Computed values

Zr2Pb (P63/mmc), (11-20) surface by DFT (r2SCAN) → E_surf 1.21 J/m²
(110) As1 O6 Sb3 surface (#2), against: water by band alignment (HSE06, as a correction to r2SCAN+rVV10) → HSE06 driving force for photocatalytic H₂ evolution at pH 7 1.55 eV, HSE06 driving force for water oxidation at pH 7 0.43 eV, minimum HSE06 band-edge margin of the lowest-energy surface for straddling the water redox potentials at neutral pH 0.43 eV
Ga3 Ge5 Hf6 Si2 Te2 (#119) by r2SCAN+rVV10 → ρ_calc 9.69 g/cm³, cohesive energy per atom 5.28 eV per atom, DOS(EF) 0.285 per eV per atom
H1 N2 O2 Ra2 V1 (#62) by hybrid DFT (HSE06) → calculated bandgap 4.41 eV
β-Li3TaO4 (C2/c), (010) surface by RPBE → Ead of H using RPBE 1.85 eV
C1 N2 Zr8 (#12) by DFT (r2SCAN) → enthalpy of formation -0.88 eV per atom
Hg1 Li2 O4 Si1 (#121) by DFT (r2SCAN) → modulus of rigidity 43 GPa, elastic modulus 112 GPa
Ag3 Br4 (#166) by r2SCAN+rVV10 (remark: the magnetic order is undecided) → magnetic moment 0.11 μ_B/atom
AgCdVO4 (Pnma) by G0W0 with the Bethe-Salpeter equation (from r2SCAN) → lowest zero-momentum exciton energy EX (G0W0/BSE) 3.17 eV
Ba4 O4 Rb1 (#129) by DFT (r2SCAN) → B0 23 GPa
O6 Sr2 U1 Zn1 (#14) by DFT (r2SCAN) → enthalpy of formation -3.01 eV per atom
Ca23 In1 O48 Pa1 W7 (#2) by r2SCANh → magnetic moment 0.00 μ_B/atom